[r2SCAN-D4//ωB97X-D3(BJ)] the gas-phase ion-pair formation e⁻ + ZnMe(NEtMe) → ZnMe⁻ + NEtMe⁺ (rearranged) + e⁻ (remark: not checked against measurements): thermochemical threshold energy at 0 K = 7.45 eV
[PBE0-D3(BJ)//ωB97X-D3(BJ)] gas-phase dissociative ionization e⁻ + GeCl3(dmp) → GeCl3 + dmp⁺ (rearranged) + 2 e⁻, dmp: 3-dimethylaminopropyl (remark: not checked against measurements): thermochemical threshold energy at 0 K = 8.31 eV
[r2SCAN-D4//ωB97X-D3(BJ)] dissociative electron attachment to gas-phase TiF(NH2) yielding Ti(NH2)⁻ + F (remark: not checked against measurements): thermochemical threshold energy at 0 K = 6.05 eV
[PBE0-D3(BJ)//ωB97X-D3(BJ)] dissociative electron ionisation of an isolated SiH3SiH molecule into Si(SiH3)⁺, atomic hydrogen and 2 outgoing electrons (remark: not checked against measurements): thermochemical threshold energy at 0 K = 10.81 eV
[B2GP-PLYP-D3(BJ)//ωB97X-D3(BJ)] gas-phase dissociative ionization e⁻ + Hf(MeCp)2Me → Hf(MeCp)2⁺ + CH3 + 2 e⁻ (remark: not checked against measurements): thermochemical threshold energy at 0 K = 8.39 eV
[PBE0-D3(BJ)//ωB97X-D3(BJ)] the gas-phase dissociative ionization e⁻ + SF4Cl → SF4 + Cl⁺ + 2 e⁻ (remark: not checked against measurements): thermochemical threshold energy at 0 K = 13.40 eV
[B2GP-PLYP-D3(BJ)//ωB97X-D3(BJ)] gas-phase dissociative electron attachment e⁻ + tBuSH → tBu⁻ + SH, parent molecule: tert-butanethiol (remark: not checked against measurements): thermochemical threshold energy at 0 K = 3.10 eV
[B2GP-PLYP-D3(BJ)//ωB97X-D3(BJ)] gas-phase dissociative ionization e⁻ + Ti(OMe)2 → Ti(OMe)⁺ + OCH3 + 2 e⁻ (remark: not checked against measurements): thermochemical threshold energy at 0 K = 11.10 eV
[PBE0-D3(BJ)//ωB97X-D3(BJ)] gas-phase ion-pair formation e⁻ + MoEtCl → MoCl⁻ + C2H5⁺ + e⁻ (remark: not checked against measurements; a ground state's spin is unsure): thermochemical threshold energy at 0 K = 9.48 eV
[B2GP-PLYP-D3(BJ)//ωB97X-D3(BJ)] the gas-phase dissociative electron attachment e⁻ + HfCpH3 → HfH3 + Cp⁻ (remark: not checked against measurements): thermochemical threshold energy at 0 K = 3.28 eV
[PBE0-D3(BJ)//ωB97X-D3(BJ)] Cl⁻ formation from gaseous Zr(SiCl3)Cl3 by electron-induced ion-pair dissociation, leaving a rearranged Zr(SiCl3)Cl2⁺ fragment (remark: not checked against measurements): thermochemical threshold energy at 0 K = 7.93 eV
[PBE0-D3(BJ)//ωB97X-D3(BJ)] electron-impact fragmentation of SiHClI gas into the cation SiClI⁺ and the atomic anion H⁻ (remark: not checked against measurements): thermochemical threshold energy at 0 K = 10.49 eV
[PBE0-D3(BJ)//ωB97X-D3(BJ)] the gas-phase ion-pair formation e⁻ + ZrFCl3 → ZrCl3⁺ + F⁻ + e⁻ (remark: not checked against measurements): thermochemical threshold energy at 0 K = 10.96 eV
[r2SCAN-D4//ωB97X-D3(BJ)] gas-phase ionizing electron–AlH2(CF3) collision yielding H + AlH(CF3)⁺ + 2e with the ion in a rearranged structure (remark: not checked against measurements): thermochemical threshold energy at 0 K = 9.72 eV
[CCSD(T)//ωB97X-D3(BJ)] dissociative electron capture by B(SiH3) in the gas phase to form B⁻ and SiH3 (remark: not checked against measurements; a structure keeps a stray imaginary mode): thermochemical threshold energy at 0 K = 2.27 eV
[ωB97M-V//ωB97X-D3(BJ)] gas-phase dissociative electron attachment e⁻ + GaHEt → GaH⁻ + C2H5 (remark: not checked against measurements): thermochemical threshold energy at 0 K = 1.17 eV